Simulation summary

* BAs (boron arsenide) in No. 216, under uniaxial compression along [100], all other stress components relaxed: r2SCAN lowest phonon frequency (over a small supercell's wavevectors without the translations, negative if imaginary, at 20% compressive strain) 4.23 THz
* WC (tungsten carbide) in No. 187, WC-type phase, hydrostatically compressed to 4 GPa, then stretched along [0001], other stresses kept at their preload values, stress and strain measured from the preloaded state: r2SCAN (remark: past the first instability in r2SCAN) lowest phonon frequency (over a small supercell's wavevectors without the translations, negative if imaginary, at 15% tensile strain) -8.01 THz, lowest phonon frequency (over a small supercell's wavevectors without the translations, negative if imaginary, at 22.5% tensile strain) -11.55 THz
* Ga2O3 (gallium oxide) in No. 167, corundum phase, under uniaxial tensile stress in the [0001] direction: r2SCAN (remark: past the first instability in r2SCAN) lowest phonon frequency (over a small supercell's wavevectors without the translations, negative if imaginary, at 12.5% tensile strain) 2.84 THz, lowest phonon frequency (over a small supercell's wavevectors without the translations, negative if imaginary, at 15% tensile strain) 2.10 THz, lowest phonon frequency (over a small supercell's wavevectors without the translations, negative if imaginary, at 17.5% tensile strain) -0.59 THz
* ZrC (zirconium carbide) in No. 225, under (111)[11-2] shear, all other stress components relaxed: r2SCAN lowest phonon frequency (over a small supercell's wavevectors without the translations, negative if imaginary, at 14% shear strain) 2.63 THz